First-principles data

Formula	Space group	System	Method	Remark	Result
dissociation of adsorbed Co(CO)(NO) into adsorbed Co(NO) and CO on the Al/Co-terminated CoAl(110) surface bearing 11.0 O atoms per nm²	-	supercell area of 0.91 nm²	r²SCAN+rVV10//rev-vdW-DF2	the same calculation in rev-vdW-DF2 missed its lab check on clean surfaces' barriers; the surface itself rearranges; the energy of spin polarization is rev-vdW-DF2's; the program warned about an electronic state; the slab's lower magnetic state isn't used	activation barrier relative to the adsorbed reactant 0.79 eV
amorphous phase of In-Ga-Zn-O with 3:1:1 cation stoichiometry	-	metal with the most spin at an O vacancy holding one H (charge 0; with one electron trapped on metals)	LAK on r²SCAN geometries	not checked against measurements; a learned potential made the glass; the isotropic part lacks core polarization; such forms are almost never the stable ones; most sites may ionize in a larger cell; some sites aren't minima in HSE06; some sites have a separate and much higher structure than the next lower charge's	mean ⁶⁹Ga Fermi-contact hyperfine coupling across 4 sites where that is Ga 2835 MHz; isotropic ⁶⁹Ga hyperfine coupling, lowest of 4 sites where that is Ga 1203 MHz; maximum isotropic ⁶⁹Ga HFC over 4 sites where that is Ga 3847 MHz; 1σ scatter of the gallium-69 isotropic hyperfine interaction over 4 sites where that metal is Ga 1207 MHz
α-Al2O3	R-3c	interstitial Mo, net spin 2 μB at charge +4 and 3 μB at charge +3	HISS	the same atoms are lower as another defect; an unsure charge correction; this method missed its lab check	ε(4+/3+) − Ev 1.92 eV; Ec − ε(4+/3+) 7.53 eV
the reaction CH2CC* → CHCC* + H* on Al-terminated D023-ZrAl3(110)	-	-	harmonic transition-state theory on optB88-vdW//rev-vdW-DF2	the same calculation in rev-vdW-DF2 missed its lab check on barriers; a lower minimum than the products' lies just after the saddle	log₁₀(k_−1/s⁻¹), reverse step, per site with θ = 1 for each reacting adsorbate, T = 300 °C 2.2
WC	P-6m2	interstitial cadmium diffusion	r²SCAN	-	net atomic charge of Cd from Bader analysis, lowest-energy state -0.18 e; μ(Cd) in the lowest-energy state 0 μB; ΔV_rel (ground state) 21.0 Å³; shortest Cd–C interatomic distance in the most stable configuration 2.04 Å; shortest Cd–W interatomic distance in the most stable configuration 2.34 Å
clean Si(100)-p(2×2) buckled-dimer surface after addition of 8.5 Cl atoms per nm²	-	recoil ejection of SiCl2 from the surface, 1.18 nm² cell, 0 K, one simulation of a 6.226 eV kick along the outward normal to the whole SiCl2 unit, which is anchored by 2 Si-Si bonds and whose Si sits 3.57 Å below the top atom	r²SCAN molecular dynamics	-	sphere-integrated magnetic moment on the SiCl2 fragment after 15.65 fs 0.00 μB; sphere-integrated magnetic moment on the SiCl2 fragment after 32.38 fs 0.00 μB; sphere-integrated magnetic moment on the SiCl2 fragment after 56.02 fs 0.00 μB; sphere-integrated magnetic moment on the SiCl2 fragment after 91.79 fs 0.00 μB; sphere-integrated magnetic moment on the SiCl2 fragment after 203.08 fs 0.00 μB; sphere-integrated magnetic moment on the SiCl2 fragment after 310.4 fs 0.00 μB
monoclinic ZrO2	P21/c	Mg on Zr's site next to N on O's site, charge +2, spin 1/2, on the O site with 3 Zr at a mean 2.09 Å, about C1 symmetry, nucleus: O with 1 N at 1.31 Å and 2 Zr at 2.17 to 2.47 Å, 1.31 Å from the atom with the most spin	HSE06	-	¹⁷O Fermi contact term -21.3 MHz; ¹⁷O anisotropic hfi parameter (A∥ − a)/2 -37.8 MHz; ¹⁷O quadrupole coupling constant -11.5 MHz; quadrupolar asymmetry parameter ηQ 0.61; ∫(ρ↑ − ρ↓) dV over the atom's Voronoi cell 0.212 electrons; site-projected net spin of s character (PAW sphere) 0.004 electrons
substitutional H on an O site in amorphous tin zinc oxide (Sn/Zn = 2/1)	-	-	HISS	a learned potential made the glass; not checked against measurements	standard deviation of the per-H reaction energy for H uptake by the vacancy from H2 gas across sites, charge state 0 when empty, +1 when filled, EF at the conduction band minimum 0.60 eV; standard deviation of the per-H reaction energy for H uptake by the vacancy from H2 gas across sites, charge state +2 when empty, +1 when filled, EF at the conduction band minimum 0.60 eV
gas-phase protolysis MoH2Cp2 + H2O2 → MoH(OOH)Cp2 + H2	-	-	PW6B95-D3(BJ)//ωB97X-D3(BJ)	the same calculation in ωB97M-V missed its lab check on transition metals' reaction enthalpies	ΔrH(298 K) -9.7 kJ mol⁻¹
nitrided SiO2 on 4H-SiC(11-20)	-	Si atom (bonded to 1 H at 1.48 Å, 1 N at 1.81 Å and 2 C at 1.82 to 1.92 Å; 5.7 Å from the defect's centre; 0.7 Å into the 4H-SiC from the interface) at interstitial H (charge -1; 2.4 Å into the amorphous SiO2 from the interface) in a stack	r²SCAN ΔSCF on HSE06 geometries	atoms' shifts narrowly missed their lab check; one small model of the interface; the frozen core made Si's shifts 12% too large in test molecules	Si 2p BE shift vs. the same atom without the defect -0.98 eV
O interstitial near the Al2O3/GaN(0001) interface	-	0.0 Å into the GaN from interface 2, the N face, (000-1), of GaN against Al2O3, bonded to 3 Ga at charge +2, bonded to 3 Al at charge -2	HISS	one site in one model; includes a wider rearrangement of the stack; the defect moves or rebonds away from this site; its depth differs with its charge; the same calculation in HSE06 missed its lab check	Fermi level position above the GaN VBM where the stable charge state changes between +2 and 0 1.74 eV
the aqueous cleavage of the Si-O bond of Si(OSiH3)(OH)2-OH (a cluster model of SiO2) by H2PO4⁻	-	3 further explicit waters, etchant at 1 mol/L, associative path	ωB97M-V/C-PCM//B3LYP-D4	this method missed its lab check	Gibbs free energy change from the separated reactants to the product complex at 25 °C -6.4 kJ mol⁻¹